Computed values

Within rev-vdW-DF2, Re2MoTe6 (P-6m2, No. 187) is found to have a density of electronic states g(E) within roughly 0.2 eV on either side of the Fermi level of 0.790 states/eV per atom.
PuIr3B2 (P6/mmm, No. 191) (biaxial ε∥ = +1.6%, (0001) plane) was studied in MGGAC, where its density of electronic states g(E) within roughly 0.2 eV on either side of the Fermi level equals 0.294 states/eV per atom, its near-EF spin polarization equals 60.03 % and its maximum local spin moment equals 5.310 μB.
tin ditelluride (SnTe2) (P63mc, No. 186) (uniaxial strain ε = +1.5% along [0001]) was studied in r2SCAN+D3(BJ), where its density of electronic states g(E) within roughly 0.2 eV on either side of the Fermi level equals 0.345 states/eV per atom, its E(ε) − E(0) equals 0.277 meV/atom and its uniaxial stress (tension positive) equals 0.226 GPa.
Ti2MoGe2 (P4/mbm, No. 127) was studied in r2SCAN+D3(BJ)-ATM, where its density of electronic states g(E) within roughly 0.2 eV on either side of the Fermi level equals 0.353 states/eV per atom.
Sc6C (P-31m, No. 162) was studied in DFT-PBEsol, where its density of electronic states g(E) within roughly 0.2 eV on either side of the Fermi level equals 1.706 states/eV per atom, its Hill-averaged shear modulus GH equals 27.27 GPa, its VRH Young's modulus equals 71.10 GPa, its second-order elastic constant C11 equals 113.3 GPa, its second-order elastic constant C12 equals 44.55 GPa and its second-order elastic constant C13 equals 27.53 GPa.
Within SCAN, AgMnSe2 (R3m, No. 160) is found to have a density of electronic states g(E) within roughly 0.2 eV on either side of the Fermi level of 0.323 states/eV per atom, an average band velocity magnitude at EF of 4.072 10⁵ m/s, a near-EF spin polarization of 100 % and a maximum local spin moment of 3.852 μB.
Within DFT-PBEsol, UCoSn5 (P4/mmm) is found to have a density of electronic states g(E) within roughly 0.2 eV on either side of the Fermi level of 1.505 states/eV per atom and a near-EF spin polarization of 47.37 %.
Within DFT-HSE06, Ga3Ge2 (R-3m, No. 166) (remark: doubtful: it relaxed to a cell whose proportions differ from the given one's by over 8%) is found to have a density of electronic states g(E) within roughly 0.2 eV on either side of the Fermi level of 0.298 states/eV per atom.
YTiPt6 (P4/mmm, No. 123) ([110]–[001] shear strain: +1.12%) was studied in r2SCAN+SOC, where its density of electronic states g(E) within roughly 0.2 eV on either side of the Fermi level equals 0.496 states/eV per atom, its E(ε) − E(0) equals 0.675 meV/atom and its shear stress equals 1.207 GPa.
TaMoRuNi5 (Pmm2) was studied in DFT-r2SCAN, where its density of electronic states g(E) within roughly 0.2 eV on either side of the Fermi level equals 1.132 states/eV per atom.
HfMoZr2Si4 (Pmmm, No. 47) was studied in rMS-RPBEl, where its density of electronic states g(E) within roughly 0.2 eV on either side of the Fermi level equals 0.499 states/eV per atom.
Within optPBE-vdW, cubic Laves phase UIr2 is found to have a density of electronic states g(E) within roughly 0.2 eV on either side of the Fermi level of 1.568 states/eV per atom, a near-EF spin polarization of 40.89 % and a maximum local spin moment of 1.325 μB.
Within DFT-r2SCAN, ScAu6Zn (P4/mmm, No. 123) is found to have a density of electronic states g(E) within roughly 0.2 eV on either side of the Fermi level of 0.438 states/eV per atom.
Within MS0, NbTiMoS6 (P3m1, No. 156) is found to have a density of electronic states g(E) within roughly 0.2 eV on either side of the Fermi level of 0.383 states/eV per atom.
dicalcium cuprate (Ca2CuO3) (Immm, No. 71) (external pressure of 5 GPa) was studied in WC, where its density of electronic states g(E) within roughly 0.2 eV on either side of the Fermi level equals 0.115 states/eV per atom.
Zr4N3 (R3m, No. 160) (+1.6% biaxial strain parallel to (0001), zero out-of-plane strain) was studied in DFT-PBEsol (remark: doubtful: the average over energy may be far from the value at the Fermi level itself, and can even change the other way), where its density of electronic states g(E) within roughly 0.2 eV on either side of the Fermi level equals 0.663 states/eV per atom.
Within DFT-HSE06, Rh2CoSn (I4/mmm, No. 139) is found to have a density of electronic states g(E) within roughly 0.2 eV on either side of the Fermi level of 0.283 states/eV per atom, a near-EF spin polarization of 0.15 % and a maximum local spin moment of 2.315 μB.
Within DFT-PBEsol, ZrFe5B2 (Immm, No. 71) is found to have a density of electronic states g(E) within roughly 0.2 eV on either side of the Fermi level of 0.677 states/eV per atom, a near-EF spin polarization of -25.61 % and a maximum local spin moment of 1.854 μB.
V7Rh (I4/mmm, No. 139) was studied in LDA (VWN), where its density of electronic states g(E) within roughly 0.2 eV on either side of the Fermi level equals 0.869 states/eV per atom.
IrGe (Pnma) was studied in DFT-PBEsol, where its density of electronic states g(E) within roughly 0.2 eV on either side of the Fermi level equals 0.579 states/eV per atom, its Hill-averaged shear modulus GH equals 63.37 GPa, its VRH Young's modulus equals 171.2 GPa, its isotropic Poisson ratio (VRH) equals 0.351, its longitudinal wave velocity of the polycrystalline aggregate equals 4.402 km/s and its aggregate shear-wave velocity VS equals 2.108 km/s.
Within HSE12s, Mg2PtPd3 (Cmmm, No. 65) is found to have a density of electronic states g(E) within roughly 0.2 eV on either side of the Fermi level of 0.282 states/eV per atom.
Within DFT-r2SCAN, CdAuP (P63/mmc, No. 194) (keeping the CaAuP lattice) is found to have a density of electronic states g(E) within roughly 0.2 eV on either side of the Fermi level of 0.306 states/eV per atom.
Within DFT (LDA), YHf2N3 (I4/mmm, No. 139) is found to have a density of electronic states g(E) within roughly 0.2 eV on either side of the Fermi level of 0.241 states/eV per atom.
Within HSE03, CuAlOSe (P4/nmm) (at 2 GPa) is found to have a density of electronic states g(E) within roughly 0.2 eV on either side of the Fermi level of 0.133 states/eV per atom.
CoPt2Cu3 (Pmmm, No. 47) was studied in OFR2, where its density of electronic states g(E) within roughly 0.2 eV on either side of the Fermi level equals 0.577 states/eV per atom, its near-EF spin polarization equals -35.20 % and its maximum local spin moment equals 1.942 μB.
CsNbCl3 (P63/mmc, No. 194) was studied in DFT-r2SCAN (remark: doubtful: a missing or small moment may come from starting with too little spin, or none), where its density of electronic states g(E) within roughly 0.2 eV on either side of the Fermi level equals 0.365 states/eV per atom.
FeCoPd6 (P4/mmm) (at 2.5 GPa) was studied in DFT-HSE06, where its density of electronic states g(E) within roughly 0.2 eV on either side of the Fermi level equals 0.472 states/eV per atom, its near-EF spin polarization equals -57.99 % and its maximum local spin moment equals 3.762 μB.
ordered CdSe0.4Te0.6 (Immm, No. 71) was studied in DFT-PBEsol, where its density of electronic states g(E) within roughly 0.2 eV on either side of the Fermi level equals 0.320 states/eV per atom.
Within DFT-r2SCAN, ordered Sn0.5Ge2.5Pb (Pmm2, No. 25) is found to have a density of electronic states g(E) within roughly 0.2 eV on either side of the Fermi level of 0.118 states/eV per atom.
Within HSE06+D3(BJ), SnV2S5Te (P3m1, No. 156) (biaxial ε∥ = +0.5%, (0001) plane) is found to have a density of electronic states g(E) within roughly 0.2 eV on either side of the Fermi level of 0.055 states/eV per atom, a near-EF spin polarization of 77.91 % and a maximum local spin moment of 1.381 μB.
Ta3W (Immm, No. 71) was studied in DFT-HSE06, where its density of electronic states g(E) within roughly 0.2 eV on either side of the Fermi level equals 0.737 states/eV per atom and its average band velocity magnitude at EF equals 5.831 10⁵ m/s.
GdCoGe3 (I4mm, No. 107) was studied in DFT-r2SCAN, where its density of electronic states g(E) within roughly 0.2 eV on either side of the Fermi level equals 0.321 states/eV per atom, its near-EF spin polarization equals -2.25 %, its Hill-averaged shear modulus GH equals 55.35 GPa, its VRH Young's modulus equals 141.7 GPa, its second-order elastic constant C11 equals 190.3 GPa and its second-order elastic constant C12 equals 65.94 GPa.